Calculated properties

[r2SCAN+U+rVV10] TiCl3 (#15): ΔE to next VB (same spin) = 0.01 eV
[r2SCAN+U] CaCrF5 (C2/c): ΔE to next VB (same spin) = 0.10 eV
[r2SCAN+U] Fe3O4 (Cmcm): ΔE to next VB (same spin) = 0.00 eV
[DFT-r2SCAN] LaCoN3 (P-1): ΔE to next VB (same spin) = 0.03 eV
[r2SCAN+U] V2SbP3O12 (#15): ΔE to next VB (same spin) = 0.01 eV
[DFT-r2SCAN] Na3Cm2(BO3)3 (#38): ΔE to next VB (same spin) = 0.26 eV
[r2SCAN+U] V2Mn2MgO8 (#38): ΔE to next VB (same spin) = 0.00 eV
[r2SCAN+U] Ti2MnO5 (#63): ΔE to next VB (same spin) = 0.00 eV
[r2SCAN+U] MnAs2O4 (#135): ΔE to next VB (same spin) = 0.00 eV
[DFT-r2SCAN] HfMnCu2S4 (#121): ΔE to next VB (same spin) = 0.00 eV
[DFT-r2SCAN] Cu2K2TeO6 (#12): ΔE to next VB (same spin) = 0.00 eV
[r2SCAN+U+rVV10] CaFe2I8 (C2/m): ΔE to next VB (same spin) = 0.01 eV
[r2SCAN+U] SrCrCmZrO6 (#160): ΔE to next VB (same spin) = 0.10 eV
[r2SCAN+U] MnF2 (#60): ΔE to next VB (same spin) = 0.00 eV
[DFT-r2SCAN] Ru2CaSr3O9 (#14): ΔE to next VB (same spin) = 0.00 eV
[r2SCAN+U] MnLaBaO4 (#62): ΔE to next VB (same spin) = 0.00 eV
[DFT-r2SCAN] Rb2Na2CmO4 (#12): ΔE to next VB (same spin) = 0.22 eV
[r2SCAN+U] CoAgPO4 (#82): ΔE to next VB (same spin) = 0.25 eV
[r2SCAN+rVV10] C18H22CuN4O6 (#2): ΔE to next VB (same spin) = 0.72 eV, energy offset to the valence-band maximum of the other spin channel = 0.63 eV
[r2SCAN+rVV10] U2MnBa3S9 (#164): ΔE to next VB (same spin) = 0.00 eV
[r2SCAN+rVV10] C26H24CoN2O12 (P-1): ΔE to next VB (same spin) = 0.07 eV, energy offset to the valence-band maximum of the other spin channel = 0.34 eV
[DFT-r2SCAN] TcHg2F6 (#2): ΔE to next VB (same spin) = 0.09 eV
[r2SCAN+rVV10] ReTlKBr6 (#163): ΔE to next VB (same spin) = 0.01 eV
[r2SCAN+U] MnBaO3 (#185): ΔE to next VB (same spin) = 0.02 eV